r2SCAN predicts that a B$_\text{C}$ center in 4H-SiC (in its lowest form at each charge) (remark: not checked against measurements) has a V$_{rel}$ (q = 0) of 4.8 Å3, a strain derivative of the formation energy in charge state 0 under tensile biaxial strain in the (001) plane of -89 meV/%, a strain derivative of the defect formation energy for uniaxial stress along [100] (tensile strain positive), charge state 0, minimum over defect orientations of -75 meV/% and a dE_f/dε for uniaxial stress ∥ [100] (ε > 0 in tension, q = 0, max. over orientations) of 15 meV/%.